DFT results

Formula	Space group	Case	Theory	Remark	Result
gaseous Ru(CO)2⁺	-	doublet, cation of: dicarbonylruthenium	ωB97M-V//ωB97X-D3(BJ)	-	electronic energy of the quartet relative to the doublet 0.28 eV
amorphous In-Ga-Zn oxide (In:Ga:Zn = 1:4:1)	-	In atom (bonded to 5 O; 3.41 Å from the defect) at an O vacancy (charge +2; the missing O was bonded to 2 In and 1 Ga; nearest metals Ga at 2.2 Å, In at 2.5 Å, In at 2.6 Å, Ga at 3.1 Å and In at 3.4 Å)	HSE06 on r2SCAN geometries	such values missed their lab check, which had only other elements; a learned potential made the glass; the sign means little, as η is near 1	C_Q(¹¹⁵In) -174 MHz
non-crystalline Hf2Si2O5N2	-	reaction Hf-O + HF → Hf-F + H-O of one molecule with one Hf-O bond, at one 2.02 Å bond picked for a low transition state, with the attacked Hf bonded to 6 O, and the leaving O to 2 Hf at an angle of 104° to the bond	r2SCAN on r2SCAN+rVV10 geometries	the same calculation in r2SCAN+rVV10 missed its lab check on reaction energies; a learned potential made the glass; other bonds change too; the search is unsure in glasses with a metal; the molecule falls apart with no barrier; the attacked bond doesn't fully break; includes a lasting rearrangement of the glass	reaction energy ΔE referenced to the isolated molecule and the bare glass, negative if favorable -1.97 eV
tungstenite (tungsten disulfide)	P6_3/mmc	Mg_{i}, with the pure elements as reservoirs	HSE06	a lower state may be missing; not checked against measurements	defect formation enthalpy with the Fermi energy at midgap 0.77 eV; defect charge state q (EF at midgap) 2 e; formation energy E_f of the defect with charge +2 for a Fermi level at the top of the valence band -0.82 eV; formation energy E_f of the defect with charge +1 for a Fermi level at the top of the valence band 0.28 eV; formation energy E_f of the defect with charge 0 for a Fermi level at the top of the valence band 1.61 eV